Relaxed structures from a DFT study of the reaction C12H28NSi* → CH2* + C11H26NSi* at a full inhibitor layer of (dimethylamino)dimethyl(octyl)silane (bound by SiMe2(nOct)(NMe2) → SiC12H28N* + ½ H2; 2.6 per nm²) on bare Mo(110)

They can include metastable forms and reference structures, such as a clean host or a free molecule. Learned potentials proposed many of the starting structures, and made any amorphous part.

A slab (C48H112Mo88N4Si4), relaxed in r2SCAN+rVV10 with the first 44 atoms held:
256
Lattice="12.9631 0 0 -6.1003 11.8623 0 0 0 32.5" pbc="T T F"
Mo 6.482 0 6
Mo 9.15 0.539 6
Mo 11.819 1.078 6
Mo 1.525 1.618 6
Mo 4.194 2.157 6
Mo 6.863 2.696 6
Mo 9.532 3.235 6
Mo -0.762 3.774 6
Mo 1.906 4.314 6
Mo 4.575 4.853 6
Mo 7.244 5.392 6
Mo -3.05 5.931 6
Mo -0.381 6.47 6
Mo 2.288 7.01 6
Mo 4.957 7.549 6
Mo 7.625 8.088 6
Mo -2.669 8.627 6
Mo 0 9.166 6
Mo 2.669 9.706 6
Mo 5.338 10.245 6
Mo -4.957 10.784 6
Mo -2.288 11.323 6
Mo 0 0 8.223
Mo 2.669 0.539 8.223
Mo 5.338 1.078 8.223
Mo 8.007 1.618 8.223
Mo 10.676 2.157 8.223
Mo 0.381 2.696 8.223
Mo 3.05 3.235 8.223
Mo 5.719 3.774 8.223
Mo 8.388 4.314 8.223
Mo -1.906 4.853 8.223
Mo 0.763 5.392 8.223
Mo 3.431 5.931 8.223
Mo 6.1 6.47 8.223
Mo 8.769 7.01 8.223
Mo -1.525 7.549 8.223
Mo 1.144 8.088 8.223
Mo 3.813 8.627 8.223
Mo 6.482 9.166 8.223
Mo -3.813 9.706 8.223
Mo -1.144 10.245 8.223
Mo 1.525 10.784 8.223
Mo 4.194 11.323 8.223
Mo 4.166 2.176 10.429
Mo 9.519 3.248 10.439
Mo 4.595 4.835 10.434
Mo 7.598 8.108 10.43
Mo -0.016 9.179 10.433
Mo 2.684 9.694 10.444
Mo -4.935 10.766 10.435
Mo 9.15 0.532 10.47
Mo 11.812 1.063 10.465
Mo 1.515 1.593 10.471
Mo 6.884 2.696 10.472
Mo -0.747 3.762 10.454
Mo 1.903 4.324 10.486
Mo 7.247 5.407 10.469
Mo 9.893 5.927 10.457
Mo -0.385 6.46 10.47
Mo 2.278 6.99 10.459
Mo 4.95 7.527 10.464
Mo -2.65 8.625 10.47
Mo 5.34 10.262 10.483
Mo -2.286 11.338 10.467
Mo 0.362 11.859 10.455
Mo 2.684 0.544 12.576
Mo 5.387 1.055 12.601
Mo 8.028 1.649 12.627
Mo 10.659 2.102 12.57
Mo 0.399 2.703 12.618
Mo 3.075 3.246 12.569
Mo 5.701 3.799 12.571
Mo -1.933 4.866 12.573
Mo 3.399 5.989 12.645
Mo 6.117 6.475 12.571
Mo 8.818 6.989 12.607
Mo -1.503 7.577 12.623
Mo 1.12 8.038 12.555
Mo 3.833 8.642 12.595
Mo 6.507 9.178 12.57
Mo -3.831 9.728 12.575
Mo 1.498 10.797 12.565
Mo -0.028 0.054 12.666
Mo 8.333 4.269 12.743
Mo 0.754 5.284 12.746
Mo -1.201 10.198 12.733
Mo 4.183 11.221 12.724
C 6.86 0.489 14.325
C -2.676 6.44 14.337
C 2.683 7.488 14.325
C -0.74 1.492 14.387
H 1.636 7.962 14.445
H 11.172 1.963 14.473
H -2.102 5.452 14.502
H 1.336 11.367 14.496
H -0.105 2.345 14.737
H 3.332 8.33 14.681
H 7.565 1.225 14.783
H -1.958 7.174 14.777
H 2.971 3.77 15.059
H 5.016 8.861 15.146
N -1.181 10.373 15.141
N 8.372 4.469 15.16
H 6.349 5.015 15.231
H 6.833 7.307 15.238
H 6.525 9.765 15.152
H -3.223 10.885 15.193
H 3.311 1.284 15.275
H 1.421 2.982 15.327
H 6.642 3.278 15.334
H -2.894 9.158 15.318
H 8.957 2.459 15.381
N 1.368 5.096 15.41
H -0.56 8.369 15.37
H 10.269 3.605 15.521
H 0.727 9.544 15.523
N 4.809 10.95 15.458
Si 5.54 0.147 15.598
C 2.045 3.816 15.644
Si 8.997 6.097 15.638
C 5.539 9.691 15.628
C -2.55 10.148 15.634
H 4.582 2.387 15.739
C 7.004 4.26 15.658
H 4.499 5.075 15.692
H 2.944 10.035 15.742
C 9.222 3.442 15.775
H -0.533 4.287 15.761
Si 2.501 6.425 15.838
C -0.319 9.358 15.766
Si 11.959 0.464 15.928
C 4.186 1.385 15.922
H -0.426 6.028 16.022
C 7.624 7.307 15.99
H 8.04 8.317 16
H 2.956 11.768 16.042
C 0.104 5.085 16.154
C 3.532 10.853 16.167
H -4.857 11.265 16.199
H 4.828 6.619 16.391
C 4.139 5.767 16.454
H 2.298 3.674 16.705
H 5.686 9.434 16.689
H -2.601 10.2 16.733
H 6.958 4.305 16.758
H 9.108 3.447 16.863
H -0.443 9.364 16.853
C -5.589 11.717 16.87
H 3.879 1.321 16.969
H 7.197 7.106 16.979
H 9.968 1.532 17.078
H 1.651 1.67 17.112
H 7.46 1.8 17.114
H 0.703 7.629 17.146
H -1.994 7.72 17.147
H 0.255 4.912 17.232
H 3.662 10.661 17.246
C 11.029 1.405 17.272
H -2.328 5.188 17.31
C 9.813 5.91 17.346
C 1.751 7.373 17.282
H 1.072 11.108 17.275
C 0.243 11.823 17.31
H 11.458 2.396 17.443
H 2.305 8.301 17.454
H 7.017 10.906 17.521
C 1.169 0.924 17.747
H 4.482 4.072 17.759
C 6.86 1.285 17.873
C 4.205 5.127 17.86
C -2.62 7.234 17.903
H 9.076 5.488 18.046
H -0.492 11.392 18.005
H 6.021 1.96 18.091
H -3.449 7.929 18.089
H 11.118 0.846 18.21
H 1.819 6.783 18.2
H 4.745 7.818 18.174
H -3.117 11.702 18.21
H 0.409 1.467 18.318
H 3.222 5.121 18.348
H 6.204 5.75 18.368
C 2.197 0.391 18.741
H 8.78 2.953 18.783
C 5.198 5.804 18.804
H -0.683 8.88 18.781
H 8.548 0.441 18.891
H 3.259 2.254 18.88
H -0.981 6.363 18.976
C 7.719 1.124 19.122
C 4.868 7.26 19.111
C -1.787 7.083 19.173
H 5.573 9.948 19.238
H -4.381 11.526 19.407
H 6.903 7.862 19.458
C 2.821 1.511 19.561
C 8.289 2.445 19.621
H 3.897 7.315 19.621
C -1.169 8.397 19.638
H 5.245 5.243 19.745
H 7.137 0.634 19.911
H 7.472 3.108 19.935
H 4.647 0.463 20.015
H -2.398 6.645 19.971
C 5.928 7.952 19.956
H -1.958 9.089 19.963
H 2.029 2.042 20.106
H 10.499 3.975 20.139
H 1.044 9.922 20.103
C 5.629 9.425 20.203
H 12.489 0.246 20.287
H 0.598 7.475 20.428
C 3.89 1.056 20.546
H 10.045 1.543 20.457
H 5.06 2.854 20.493
C 9.304 2.299 20.746
C -0.128 8.239 20.738
H 4.636 9.528 20.659
H 7.66 9.951 20.655
H 6.029 7.432 20.917
C 0.618 9.532 21.038
C 10.027 3.602 21.058
C 6.664 10.11 21.086
C 4.569 2.225 21.248
H 3.443 0.383 21.289
C 6.405 11.6 21.256
H 9.298 4.368 21.353
H -0.089 10.295 21.388
H 2.869 11.105 21.435
H -0.626 5.114 21.501
H 8.815 1.916 21.65
H 3.806 2.86 21.717
H -0.599 7.857 21.652
H 2.447 8.618 21.687
H 5.439 11.778 21.735
H 6.344 1.167 21.831
H -1.164 2.684 21.846
H 0.311 0.217 21.867
C 11.087 3.463 22.142
C 1.735 9.365 22.06
H 6.68 9.622 22.067
H 6.792 3.615 22.209
C 5.592 1.812 22.298
C -1.132 4.766 22.405
C 2.464 10.669 22.352
H -1.822 5.554 22.716
H 1.787 11.406 22.79
C 6.278 3.002 22.954
H 1.323 8.953 22.988
H 3.294 10.524 23.048
H 5.099 1.199 23.061
H 10.616 3.109 23.066
H -0.379 4.654 23.188
H 5.552 3.642 23.462
H 7.018 2.687 23.692
